Calculated properties

Compound  measured  Method  Remark  Result
HfSi/GaAs(100) interface  -  r²SCAN with HSE06 band edges  this method failed a lab check: a barrier's change between two contacts on one III–V crystal; this method failed a lab check: a barrier's change between two nitrides or other such compounds on Si or Ge  barrier height ΦBn 0.568 eV; barrier height ΦBp 0.657 eV
single-layer HfS2 contacted by Ni(111)  -  r²SCAN+rVV10 with HSE06 band edges  this method failed a lab check: a barrier's change between two contacts, against spectra  barrier height ΦBn 0.335 eV; barrier height ΦBp 1.72 eV
Fm-3m Pt(100) on Pm-3m PbTiO3(100)  -  r²SCAN+rVV10 with HSE06 band edges  this method failed a lab check: a barrier's change between two metals on one substrate  barrier height ΦBn 0.573 eV; barrier height ΦBp 2.13 eV
Ir(111) deposited on CaF2(111)  -  r²SCAN+rVV10 with HSE06 band edges  -  barrier height ΦBn 4.47 eV
AuSn(10-10) (P63/mmc)/LaCuO2(11-20) (R-3m) interface  -  r²SCAN+rVV10 with HSE06 band edges  this method failed a lab check: a barrier's change between two metals on one substrate  barrier height ΦBn 1.92 eV; barrier height ΦBp 1.89 eV
Pd3Sn(100) (Pm-3m)/C(100) (Fd-3m) interface  -  r²SCAN+rVV10 with HSE06 band edges  this method failed a lab check: a barrier's change between two metals on one substrate  barrier height ΦBn 4.21 eV; barrier height ΦBp 1.09 eV
Pt2Si on SiGe(110)  -  r²SCAN with HSE06 band edges  -  barrier height ΦBn 0.890 eV; barrier height ΦBp 0.144 eV
a-DyTaO4 on top of 4H-SiC  -  r²SCAN with hybrid band edges  a learned potential made the glass; this method failed a lab check: barrier for electrons; 4f levels left out  conduction-band offset ΔEc (DyTaO4 minus 4H-SiC) 0.363 eV
PtSi(011) (Pnma)/Ta3N5(001) (Cmcm) interface  -  r²SCAN+rVV10 with HSE06 band edges  this method failed a lab check: a barrier's change between two metals on one substrate  barrier height ΦBn 0.0795 eV; barrier height ΦBp 2.16 eV
Fm-3m Al(100) on Fm-3m SrS(100)  -  r²SCAN+rVV10 with HSE06 band edges  this method failed a lab check: a barrier's change between two metals on one substrate  barrier height ΦBn 1.14 eV; barrier height ΦBp 2.28 eV
a-ScO0.91N0.39 on top of 4H-SiC  -  r²SCAN with hybrid band edges  a learned potential made the glass; this method failed a lab check: barrier for electrons  conduction-band offset ΔEc (ScO0.91N0.39 minus 4H-SiC) -0.248 eV
Au(111) (Fm-3m)/ZnS(110) (F-43m) interface, fit 2  Au on ZnS: Schottky barrier for electrons 2 eV (300 K, n-type)  r²SCAN+rVV10 with HSE06 band edges  this method failed a lab check: a barrier's change between two metals on one substrate  barrier height ΦBn 1.75 eV; barrier height ΦBp 1.65 eV